Calculated properties

## La$_{2}$CdZnAs$_{2}$O$_{2}$ in P$\bar{4}$m2, #115
HSE06 hybrid DFT results
atomic volume: 20.0 Å³ per atom

## K$_{2}$BaTa$_{2}$O$_{7}$ in I4/mmm, #139
DFT-LDA results
K$_{0}$: 123 GPa

## MnCu2Ga in P4/mmm
DFT-LDA results
remark: not the ground state; doubtful: it relaxed to a cell whose proportions differ from the given one's by over 8%
net magnetic moment μ: 0.52 μB per atom

## Ni$_{3}$Pd$_{3}$InSn in Pm, #6, +2% equibiaxial strain in (010)
MACE-MPA-0 (machine-learned potential) results
E$_{strain}$: 7.067 meV/atom
⟨σ$_{∥}$⟩ (tension positive): 3.597 GPa